Simulation summary

Within optB88-vdW on rev-vdW-DF2 geometries, an ordered monolayer of the thiol C6H6S (R-SH → RS* + H*, R = phenyl, H* on a surface anion) on bare Cu2O(111) (remark: not checked against measurements; a non-stoichiometric surface may be more stable; a small difference, which magnifies errors; at one density or more, the molecules pull a cation off the surface, and may etch it; at one density or more, includes a rearrangement of the surface) is found to have a reaction energy per added molecule (on going from 3.23 to 4.84 per nm², negative if favourable) of -1.7 eV. Within RPBE//r2SCAN+rVV10, an inhibitor layer of acetylacetone (enol) (bound by Hacac → C5H7O2* + ½ H2) on bare W(110) (1.48 nm² cell) (remark: r2SCAN+rVV10 missed its lab check on layers' densities and losses; this form may be reached only by further steps) is found to have a reaction energy per added molecule (from 0 to 0.7 per nm²) of -1.22 eV, a reaction energy per added molecule (from 0.7 to 1.3 per nm²) of -1.09 eV, a reaction energy per added molecule (from 1.3 to 2 per nm²) of -1.21 eV, a reaction energy per added molecule (from 2 to 2.7 per nm²) of 0.33 eV and a reaction energy per added molecule (from 2.7 to 3.4 per nm²) of 1.77 eV. Within ωB97M-V//r2SCAN+rVV10, an inhibitor layer of butanethiol (bound by BuSH + OH* → C4H9S* + H2O) on Si(100)-(2×1), with one OH and one H on each dimer, and every OH on the same side of the row (1.18 nm² cell) (remark: r2SCAN+rVV10 missed its lab check on layers' densities and losses; this layer may not form) is found to have a reaction energy per added molecule (from 0 to 0.8 per nm²) of -0.24 eV, a reaction energy per added molecule (from 0.8 to 1.7 per nm²) of -0.27 eV, a reaction energy per added molecule (from 1.7 to 2.5 per nm²) of -0.19 eV and a reaction energy per added molecule (from 2.5 to 3.4 per nm²) of -0.21 eV. An ordered monolayer of the carboxylic acid C13H26O2 (R-COOH → RCOO* + ½ H2, R = dodecyl) on bare Ru(0001) substrate was studied in rev-vdW-DF2 (remark: not checked against measurements; a small difference, which magnifies errors), where its reaction energy per added molecule (on going from 3.97 to 4.54 per nm², negative if favourable) equals -3.0 eV and its reaction energy per added molecule (on going from 4.54 to 5.29 per nm², negative if favourable) equals -1.4 eV. Within optB88-vdW//r2SCAN+rVV10, an inhibitor layer of butylamine (bound by BuNH2 + OH* → C4H10N* + H2O) on non-crystalline HfO2 with 6.7 surface OH groups per square nanometer (A = 1.19 nm² per cell) (remark: r2SCAN+rVV10 missed its lab check on layers' densities and losses; one patch of a glass that a learned potential made) is found to have a reaction energy per added molecule (from 0 to 0.8 per nm²) of 0.23 eV, a reaction energy per added molecule (from 0.8 to 1.7 per nm²) of 0.30 eV, a reaction energy per added molecule (from 1.7 to 2.5 per nm²) of 0.16 eV and a reaction energy per added molecule (from 2.5 to 3.3 per nm²) of 0.34 eV. An ordered monolayer of the carboxylic acid C7H5F9O2 (R-COOH → RCOO* + ½ H2, R = 1H,1H,2H,2H-perfluorohexyl) on bare Cu(111) substrate was studied in optB88-vdW on rev-vdW-DF2 geometries (remark: not checked against measurements; a small difference, which magnifies errors), where its reaction energy per added molecule (on going from 2.60 to 3.04 per nm², negative if favourable) equals -2.3 eV and its reaction energy per added molecule (on going from 3.04 to 3.64 per nm², negative if favourable) equals -1.4 eV. An ordered monolayer of the phosphonic acid C6H6F9O3P (R-PO(OH)2 → RPO3H* + H*, R = 1H,1H,2H,2H-perfluorohexyl, H* on a surface anion) on pristine (0001) face of the α polymorph of Al2O3 was studied in BEEF-vdW on rev-vdW-DF2 geometries (remark: not checked against measurements; a small difference, which magnifies errors; at one density or more, protons moved, so the layer isn't quite the equation's product; at one density or more, includes a rearrangement of the surface), where its reaction energy per added molecule (on going from 2.04 to 2.56 per nm², negative if favourable) equals -4.3 eV and its reaction energy per added molecule (on going from 2.56 to 3.41 per nm², negative if favourable) equals -2.1 eV. Within r2SCAN+rVV10, an inhibitor layer of (dimethylamino)trimethylsilane (bound by SiMe3(NMe2) + H* → SiC3H9* + C2H7N) on methylated amorphous SiO2 with 2.8 × 10¹⁴ Si-CH3/cm² and 1.4 × 10¹⁴ OH/cm² (SiOCH model) (A = 1.45 nm² per cell) (remark: this method missed its lab check on layers' densities and losses; another form might fill its gaps; one patch of a glass that a learned potential made; the slab may have a lower form) is found to have a reaction energy per added molecule (from 0 to 0.7 per nm²) of -1.00 eV and a reaction energy per added molecule (from 0.7 to 1.4 per nm²) of 0.22 eV. Within r2SCAN+rVV10, an inhibitor layer of bis(dimethylamino)dimethylsilane (bound by SiMe2(NMe2)2 + H* → SiC4H12N* + C2H7N) on O-terminated TiN(111) with 1 ML O on the sites of the next N layer and H on 1/3 of the O atoms (A = 1.62 nm² per cell) (remark: this method missed its lab check on layers' densities and losses; sensitive to the site; some protons have moved; this layer may not form) is found to have a reaction energy per added molecule (from 0 to 0.6 per nm²) of -1.94 eV, a reaction energy per added molecule (from 0.6 to 1.2 per nm²) of -1.12 eV, a reaction energy per added molecule (from 1.2 to 1.8 per nm²) of -0.67 eV and a reaction energy per added molecule (from 1.8 to 2.5 per nm²) of -0.57 eV. Within r2SCAN+rVV10, an inhibitor layer of butanethiol (bound by BuSH + OH* → C4H9S* + H2O) on wurtzite CoO(0001) with 5.7 bridging OH per nm² (a model of native cobalt oxide) (A = 1.40 nm² per cell) (remark: this method missed its lab check on layers' densities and losses) is found to have a reaction energy per added molecule (from 4.3 to 5 per nm²) of -1.28 eV and a reaction energy per added molecule (from 5 to 5.7 per nm²) of -0.90 eV. Within rev-vdW-DF2, an ordered monolayer of the alkyne C10H18 (R-C≡CH → RCC* + ½ H2, R = octyl) on bare Co(0001) substrate (remark: not checked against measurements; a small difference, which magnifies errors) is found to have a reaction energy per added molecule (on going from 3.81 to 4.76 per nm², negative if favourable) of -2.7 eV and a reaction energy per added molecule (on going from 4.76 to 5.44 per nm², negative if favourable) of -1.8 eV. Within optB88-vdW//r2SCAN+rVV10, an inhibitor layer of pinacolborane (bound by HBpin → BC6H12O2* + ½ H2) on bare Mo(110) (1.54 nm² cell) (remark: r2SCAN+rVV10 missed its lab check on layers' densities and losses; this form may be reached only by further steps) is found to have a reaction energy per added molecule (from 0 to 0.7 per nm²) of -1.80 eV, a reaction energy per added molecule (from 0.7 to 1.3 per nm²) of -1.89 eV, a reaction energy per added molecule (from 1.3 to 2 per nm²) of -1.71 eV and a reaction energy per added molecule (from 2 to 2.6 per nm²) of -1.91 eV.